Simulation summary

crystal, system, method, remark, "base-10 logarithm of the equilibrium fractional coverage of the intact adsorbate at 400 °C, without reactions"
a-SiO2 slab with 4.1 surface OH per nm², "MoF6 adsorbed on a full inhibitor layer of butylphosphonic acid (bound by BuPO3H2 + OH* → PC4H10O3* + H2O; 3.4 per nm²), less one molecule per cell,, 1.45 nm² supercell, gas pressure 10 Pa", transition-state theory on r²SCAN+rVV10, not checked against measurements; one patch of a glass that a learned potential made; the slab has a lower form; with estimated vibrations, -6.3